According to AM05, YGaPb in P-62m (remark: doubtful) has a density of states within about 0.2 eV of the Fermi energy of 0.515 states/eV per atom.
According to GGA-PBE, Cu3PAs in Pmm2 has a density of states within about 0.2 eV of the Fermi energy of 0.508 states/eV per atom.
According to GGA-PBEsol, VPtSi in F-43m has a density of states within about 0.2 eV of the Fermi energy of 0.804 states/eV per atom, a spin polarization near EF of 95.42 % and a largest local spin magnetic moment μ_spin of 0.975 Bohr magnetons.
At the GGA-PBE level, TaCr4C5 in R-3m (ferromagnetic) shows a density of states within about 0.2 eV of the Fermi energy of 0.636 states/eV per atom, a spin polarization near EF of 37.81 % and a largest local spin magnetic moment μ_spin of 1.420 Bohr magnetons.
According to LDA, rutile WO2 in P42/mnm (remark: doubtful) has a density of states within about 0.2 eV of the Fermi energy of 0.265 states/eV per atom.
At the LDA level, IrNiSi in F-43m shows a density of states within about 0.2 eV of the Fermi energy of 0.875 states/eV per atom and an average vF of 3.444 10⁵ m/s.
At the GGA-PBE level, B2 MgAg in Pm-3m shows a density of states within about 0.2 eV of the Fermi energy of 0.288 states/eV per atom, an average vF of 12.63 10⁵ m/s, an isotropic shear modulus μ (Hill approximation) of 28.71 GPa, a modulus of elasticity (Hill average) of 74.95 GPa, an elastic stiffness constant C11 of 81.16 GPa and an elastic stiffness constant C12 of 55.53 GPa. Measurements on it find a C11 of 84 GPa (B2, single crystal, 298 K) and a C12 of 57.65 GPa (beta', single crystal, 200 K).
According to GGA-PBEsol, ThSbTe in P4/nmm has a density of states within about 0.2 eV of the Fermi energy of 0.491 states/eV per atom, an isotropic shear modulus μ (Hill approximation) of 34.78 GPa, a modulus of elasticity (Hill average) of 90.89 GPa, an elastic stiffness constant C11 of 112.4 GPa, an elastic stiffness constant C12 of 75.55 GPa and an elastic stiffness constant C13 of 51.22 GPa.